Computed values

| Formula | Symmetry | Method | Shear modulus of elasticity [GPa] | Young's modulus of elasticity [GPa] | Transverse contraction ratio | Crystal density [g cm⁻³] | Bulk modulus [GPa] | Universal elastic anisotropy index |
|---|---|---|---|---|---|---|---|---|
| Pd1 S1 Te1 | C2/m | r2SCAN | 23.9 | 61.6 | 0.29 | 6.52 | 42.0 | 2.2 |
| O6 Ta1 Ti1 Y1 | P2₁/c | r2SCAN | 82.8 | 214 | 0.29 | 6.50 | 165 | 0.21 |
| K2MgPt2O6 | C2/m | r2SCAN | 48.2 | 123 | 0.28 | 6.46 | 89.4 | 1.4 |
| Cu1 Ir1 Ru1 | P4/nmm | r2SCAN | 143 | 364 | 0.27 | 15 | 259 | 0.41 |
| Cu1 Pt1 Zr1 | I4mm | r2SCAN | 61.9 | 165 | 0.34 | 11.8 | 168 | 0.95 |
| Ag1 Ga5 S4 Se4 | P4̄2m | r2SCAN | 20.4 | 52.5 | 0.29 | 4.54 | 40.6 | 1.0 |
| Bi2 Ni1 Zr6 | P6̄2m | r2SCAN | 60.5 | 154 | 0.27 | 8.53 | 112 | 0.18 |
| MgCu4Zn2 | I4/mmm | r2SCAN | 34.1 | 93.0 | 0.36 | 7.19 | 113 | 1.6 |
| CaPd2Pt3 | P6/mmm | r2SCAN | 73.1 | 191 | 0.31 | 12.9 | 165 | 0.14 |
| Sr3FeN3 | Cmcm | r2SCAN | 35.7 | 92.7 | 0.30 | 4.76 | 76.3 | 0.70 |
| HT-TiPtGe | Pnma | r2SCAN | 80.2 | 210 | 0.31 | 11.2 | 185 | 0.14 |
| Ge2 Pd1 | Fm3̄m | r2SCAN | 8.9 | 26.0 | 0.46 | 7.69 | 111 | 0.25 |
| Y10Si3Sb3 | P-62m | r2SCAN | 48.6 | 119 | 0.23 | 5.30 | 71.9 | 0.06 |
| Ti1 Zr3 | P6₃/mmc | r2SCAN | 42.6 | 112 | 0.31 | 6.09 | 98.5 | 0.05 |
| Al4 Ca1 Zn2 | Cmmm | r2SCAN | 30.4 | 80.0 | 0.31 | 3.62 | 71.4 | 0.72 |
| C₆H₆CuN₂O₄ | C2/c | r2SCAN+rVV10 | 11.3 | 29.6 | 0.32 | 2.11 | 23.3 | 3.2 |
| Ba4 F19 Zn6 | I23 | r2SCAN | 28.1 | 73.6 | 0.31 | 5.09 | 63.7 | 0.01 |
| Cu2 Sc3 Si4 | C2/m | r2SCAN | 70.1 | 175 | 0.25 | 4.35 | 113 | 0.78 |
| TaRh4Zn3 | P4/mmm | r2SCAN | 90.7 | 239 | 0.31 | 11.8 | 215 | 0.37 |
| Ni1 O8 S2 | C2/m | r2SCAN+U+rVV10 | 10.1 | 25.4 | 0.27 | 3.10 | 15.1 | 7.7 |
| In1 Sr3 Zn2 | P4/mmm | r2SCAN | 19.1 | 47.0 | 0.23 | 4.58 | 29.1 | 0.62 |
| Bi1 In1 Ni6 | P4/mmm | r2SCAN | 71.4 | 188 | 0.31 | 10.7 | 168 | 0.38 |
| Mo1 Ru1 Si1 | Pnma | r2SCAN | 84.7 | 230 | 0.36 | 8.94 | 267 | 2.3 |
| Ga1 In1 Ti1 Zn1 | Pmmm | r2SCAN | 62.9 | 157 | 0.25 | 7.40 | 104 | 0.02 |